{"formula": "ZnSnSbP", "sg": "I212121", "xc": "r2SCAN+rVV10", "elastic shear modulus [GPa]": 33, "elastic modulus (E) [GPa]": 83}
{"formula": "YFe4Al8", "sg": "I4/mmm", "xc": "r2SCAN", "bulk modulus K [GPa]": 118}
{"formula": "HfV2O6", "sg": "P42/mnm", "case": "start: HSE06", "xc": "G₀W₀@HSE06", "QP energy gap E_g from HSE06-based G0W0 [eV]": 2.37, "minimum direct quasiparticle gap within a single spin channel (G_0W_0, HSE06 starting point) [eV]": 2.43, "CBM exchange splitting (G0W0, HSE06 starting point) [eV]": 0.66, "exchange splitting of the valence band maximum from G0W0 on top of HSE06 [eV]": 0.77}
{"formula": "SrAg3Sb2", "sg": "P-3m1", "case": "(01-11) surface", "xc": "r2SCAN", "remark": "perhaps lowered by a distortion", "surface energy γ [J/m^2]": 0.5}
{"formula": "Zn2GeSiAs4", "sg": "I-4", "xc": "r2SCAN", "calculated band gap [eV]": 1.0}
{"formula": "VTeS", "sg": "C2/m", "case": "spin-paired calculation", "xc": "r2SCAN+rVV10", "E_form [eV per atom]": -0.8}
{"formula": "La4Zn2O", "sg": "Pbam", "xc": "r2SCAN", "E_form [eV per atom]": -0.9}
{"formula": "ordered Mg0.5Zn0.5TiO3", "sg": "R3", "xc": "r2SCAN", "theoretical density [g/cc]": 4.55, "energy relative to competing phases [meV/atom]": 4, "cohesive energy E_c [eV per atom]": 5.91}
{"formula": "Li2SrSiSe4", "sg": "I-42m", "xc": "r2SCAN+rVV10", "magnetic moment [μB/atom]": 0.0}
{"formula": "ordered CdTe0.5Se0.5", "sg": "P-4m2", "xc": "HSEsol", "E_form [eV per atom]": -0.6}
{"formula": "VNiSi", "sg": "Pnma", "xc": "r2SCAN", "magnetic moment [μB/atom]": 0.0}
{"formula": "Ba5Pt2O9", "sg": "P321", "xc": "HSE06", "HSE06 Young's modulus [GPa]": 86, "shear modulus (HSE06) [GPa]": 32, "B [GPa]": 81.7}
{"formula": "BaMgSe2", "sg": "Cmcm", "xc": "the RPA on the volume (on r2SCAN's orbitals)", "equilibrium volume V_0 within the random phase approximation (RPA) [Å3/atom]": 29.41}
{"formula": "SrP3", "sg": "C2/m", "xc": "r2SCAN", "E_form [eV per atom]": -0.8}
{"formula": "NbSbTe", "sg": "C2/m", "xc": "r2SCAN+rVV10", "bulk modulus K [GPa]": 74}
{"formula": "perovskite calcium ferrate(IV)", "sg": "Pnma", "xc": "r2SCAN", "E_form [eV per atom]": -2.3}
{"formula": "Li2CdO2", "sg": "P-3m1", "xc": "r2SCAN", "magnetic moment [μB/atom]": 0.0}
{"formula": "TeO3", "sg": "R-3c", "xc": "diffusion Monte Carlo on cohesion (with LDA's fixed nodes)", "cohesive energy E_coh from diffusion quantum Monte Carlo [eV per atom]": 3.22}
{"formula": "ReTeS", "sg": "F-43m", "xc": "r2SCAN+rVV10", "E_form [eV per atom]": -0.4}
{"formula": "CaTi2SnO6", "sg": "Amm2", "xc": "r2SCAN", "remark": "with spin-orbit coupling", "energy relative to competing phases [meV/atom]": 41}
{"formula": "CaCu3Ge4O12", "sg": "Im-3", "xc": "r2SCAN+U", "E_form [eV per atom]": -1.7}
{"formula": "L12-ordered Fe3Pt", "case": "(2 2 1) surface", "xc": "r2SCAN", "WF [eV]": 4.5}
{"formula": "ScInTe3", "sg": "P3m1", "xc": "optB86b-vdW", "V/N [Å3/atom]": 33}
{"formula": "Sc5SbSe4", "sg": "Immm", "xc": "r2SCAN+rVV10", "bulk modulus K [GPa]": 86}